DFT-PBE run on Ru4GeSi (space group P-6m2) finished: calculated density = 10.09 g/cm3, avg. NN distance rNN = 2.507 angstrom, lattice parameter a = 4.254 angstrom, unit cell dimension c = 5.301 angstrom, average distance from the Ru site to the atoms in its nearest-neighbour shell = 2.715 angstrom
DFT-PBEsol run on zincblende gallium antimonide (space group F-43m, #216), -1.5% strain applied along the [111] axis finished: strain energy Es = 1.810 meV per atom, σ (uniaxial, tension positive) = -1.359 GPa
GW (G₀W₀@PBE) run on Fe2Zr2AsI (space group R3m, #160), P = 2.5 GPa finished: calculated VBM–CBM gap = 0.39 eV
DFT-PBEsol run on ScTaAl2 (space group Pmn21), -2% biaxial strain in the (001) plane finished: longest Ta–neighbour distance in the first coordination sphere = 2.986 angstrom, strain perpendicular to the (001) plane = 1.857 %
DFT-PBE run on ordered Hf0.5Zr0.5O2 (space group Pc, #7) finished: me* = 2.57 m0
MACE-MPA-0 (machine-learned potential) run on InGaP2 (space group P3m1) finished: volume = 23.9 A^3/atom
DFT-PBE run on MgAgB2 (space group P-6m2), at 6 GPa finished: lattice parameter a = 4.195 angstrom, unit cell dimension c = 3.200 angstrom, calculated density = 5.237 g/cm3, avg. NN distance rNN = 2.011 angstrom
DFT-r2SCAN run on NbCa3CAs2 (space group P-6m2, #187) finished: volume = 23.0 A^3/atom